First-principles data

ordered GeTe$_{0.5}$Se$_{0.5}$ [#6] / HSEsol / computed E$_g$: 0.54 eV
MgZnS2 [Pna21] / DD-r2SCANH with spin-orbit coupling / computed E$_g$: 4.87 eV
lanthanum niobium silicide (LaNbSi) [#129] / rev-vdW-DF2 / computed E$_g$: 0.00 eV
Cs$_2$P$_2$S$_6$ [#71] / HSE06 / computed E$_g$: 2.91 eV